First-principles data

Formula  Space group  Case  Method  Remark  Result
Pt(OH)⁺ + O + 2e⁻ channel in electron ionization of gaseous PtO(OH)  -  -  ωB97M-V//ωB97X-D3(BJ)  not checked against measurements; unsure, as CCSD(T) disagrees  0 K thermochemical limit for the reaction 13.18 eV
monoclinic zirconium(IV) oxide  -  C$_\text{i}$, charge +4, atom: O with 1 C at 1.29 Å and 3 Zr at 2.28 to 2.39 Å, 1.3 Å from the defect  DFT-r2SCAN  -  ground-state Bader charge of O -1.27 e; Bader charge difference Δq of O (defective minus pristine crystal) 0.03 e
monoclinic HfO2  P21/c  C migration by the interstitial mechanism, path: the lowest for long-range travel within one plane, charge -2  DFT-PBEsol  a rival form or path lies close; not checked against measurements  volume of migration, defined as +∂E$_{m}$/∂p 1.0 Å3; biaxial strain sensitivity of the activation energy for migration, (001) plane, tension positive 50 meV/%; strain coefficient of the migration energy under uniaxial tension along [100] 57 meV/%
Mo on W's site beside O on Se's site in free-standing monolayer 2H-WSe2  -  -  rev-vdW-DF2  not checked against measurements  formation energy when neutral (from bcc Mo, O2 gas, bcc W and solid Se) -2.16 eV